Simulation summary

Within PBEsol, a S substitutional on Br in EuBrI (Pnma) (1 in 8) is found to have a theoretical widest gap near the Fermi level of 0.943 eV and a theoretical gap between filled and empty levels of 0.000 eV.

La₃GeS₂ (P3̄m1) was studied in HSE06, where its density of states within about 0.4 eV of the Fermi level equals 0.318 states/eV per atom.

The (101̄0) surface plane of Sr₂CdO₃ (strontium cadmium oxide) (P3̄m1) (15.4 Å film) was studied in SCAN+rVV10 (remark: doubtful: it includes the strain energy of another functional's geometry), where its surface energy equals 1.6 J/m2.

Within r2SCAN, a neutral Zn-on-Pd antisite in Pd2AuZn3 (P4/mmm) (24-atom cell) is found to have a mean outward shift of the defect site's first shell of neighbours of 0.014 Å and a largest shift of a host atom of 0.150 Å.

the Ba-Sr-Zn-Ga compound Ba₂SrZn₂Ga₂ (R3̄m) was studied in r2SCAN, where its density of states within about 0.2 eV of the Fermi level equals 0.751 states/eV per atom.

Within PET-OMAD-S (machine-learned potential), Sb substituting for Ge (next to 2 Ge and 2 Sn) in Sn5Ge5Si2 (Pm) (1 in 10) is found to have a substitution energy of 0.2 eV.

A (11-20) film of Ni2CuIn2 (about 8 Å thick (on the ordered crystal's own axes), with Al for the outermost In) was studied in HISS, where its work function equals 4.4 eV.

The (101̄0) surface plane of Mn-Ir compound Mn₅Ir (P6̄2m) (15.1 Å film) was studied in PBEsol, where its surface energy equals 3.6 J/m2.